compound  case  theory  remark  BE(Hf 4f7/2) relative to E_vac of the surface prior to adsorption (single-line experimental calibration) [eV]
clean monoclinic HfO2(-111) slab  surface Hf atom (bonded to 5 O, and to O of the adsorbate; 1.0 Å below the adsorbate-free surface's top heavy atom) beside intact adsorbed acetone, surface coverage 0.76 nm⁻²  PBEsol ΔSCF on r²SCAN+rVV10 geometries  its lab check passed, but had no case like this; its calibration, in a metal, may not carry over; a bond of the surface opens; less sure for a transition metal in a compound  20.97